Relaxed structures from a DFT study of the gas-phase protolysis MoH2Cp2 + HBr → MoHCp2Br + H2

They can include metastable forms and fragments. Learned potentials proposed many of the starting structures.

A free molecule (1 Br, 10 C, 11 H and 1 Mo atoms, singlet), relaxed in ωB97X-D3(BJ):
23
pbc="F F F"
Mo -0.211 0.279 -0.116
Br -1.917 1.549 -1.614
C -0.39 -0.56 1.949
H 0.354 -0.392 2.726
C -1.581 0.204 1.748
H -1.881 1.087 2.307
C -2.314 -0.395 0.694
H -3.236 -0.002 0.275
C -1.602 -1.517 0.2
H -1.928 -2.184 -0.594
C -0.415 -1.633 1
H 0.31 -2.44 0.938
C 1.075 1.075 -1.919
H 0.634 1.673 -2.712
C 1.112 -0.341 -1.885
H 0.794 -1.01 -2.682
C 1.713 -0.706 -0.633
H 1.967 -1.717 -0.327
C 2.004 0.487 0.105
H 2.502 0.554 1.07
C 1.601 1.591 -0.71
H 1.685 2.644 -0.453
H -0.275 1.752 0.634

The reactants' complex (1 Br, 10 C, 13 H and 1 Mo atoms, singlet), relaxed in ωB97X-D3(BJ):
25
pbc="F F F"
Mo -0.242 0.075 -0.188
C 0.414 -1.983 0.507
H 0.877 -2.18 1.472
C 1.077 -1.642 -0.717
H 2.153 -1.53 -0.843
C 0.097 -1.522 -1.757
H 0.282 -1.308 -2.807
C -1.169 -1.805 -1.17
H -2.126 -1.802 -1.688
C -0.976 -2.083 0.21
H -1.76 -2.323 0.926
C -0.398 2.362 -0.51
H -1.265 2.849 -0.952
C 0.721 1.844 -1.223
H 0.877 1.903 -2.298
C 1.621 1.297 -0.25
H 2.595 0.86 -0.462
C 1.051 1.465 1.054
H 1.499 1.19 2.007
C -0.197 2.128 0.877
H -0.887 2.401 1.674
H -1.67 0.461 -0.956
H -1.453 0.115 0.976
Br -0.492 -0.514 3.78
H -0.628 -0.257 2.34
